{"compound": "KInSTe", "space_group": "Cc", "method": "HSE", "ρ [g/cm³]": 3.723, "mean distance to the closest neighbouring atom [Å]": 2.711, "unit-cell parameter a [Å]": 9.853, "unit cell dimension b [Å]": 10.34, "lattice constant c [Å]": 7.023, "β (conventional cell) [degrees]": 128.6}
{"compound": "RhAl3", "space_group": "Pm-3n", "method": "TM", "formation energy [eV/atom]": -0.57}
{"compound": "Zn5GaSn", "space_group": "P4/mmm", "method": "PET-OMAD-S (machine-learned potential)", "formation energy [eV/atom]": 0.11}
{"compound": "Ti3Mo2Pt", "space_group": "P4/mmm", "system": "pressure: 6 GPa", "method": "PET-OMat-S (machine-learned potential)", "mean atomic volume [Å^3/atom]": 15.3}